crystal & space group & method & result \\
\hline
InNb$_{8}$O$_{14}$ & Pbam, no. 55 & r2SCAN meta-GGA & enthalpy of formation -2.5 eV atom⁻¹ \\
(10$\bar{1}$0)-oriented Ti$_{2}$SiN surface & P6$_{3}$/mmc, no. 194 & the study of adsorption in HSE06 (starting from r²SCAN's structures) & energy of hydrogen adsorption with the Heyd–Scuseria–Ernzerhof (HSE06) functional -0.19 eV; E$_{ads}$ of OH (HSE06) -1.12 eV; difference in adsorption energy (H minus OH) at the HSE06 level 0.93 eV \\
LiMg$_{4}$CoF$_{12}$ & P2$_{1}$/m, no. 11 & r2SCAN meta-GGA & ρ 3.43 g/cm³; energy relative to competing phases 17 meV/atom; energy of cohesion 4.70 eV atom⁻¹ \\
β-distrontium silicate & P2$_{1}$/c, no. 14 & HSE06 hybrid DFT & calculated bandgap energy 6.4 eV \\
CdInAlGeP4 & I-4 & r2SCAN meta-GGA & total magnetic moment per atom 0.0 Bohr magnetons per atom \\
(001)-oriented MgIn$_{4}$ surface & I4/mmm, no. 139 & r²SCAN+rVV10 & surface energy σ 0.5 J m⁻² \\
BeGaSiN$_{3}$ & Pna2$_{1}$, no. 33 & HSE06 hybrid DFT & total magnetic moment per atom 0.0 Bohr magnetons per atom \\
(10$\bar{1}$7)-oriented Hf$_{2}$Zr$_{5}$B$_{4}$N$_{4}$ surface & R3m, no. 160 & r2SCAN meta-GGA & surface energy σ 2.4 J m⁻² \\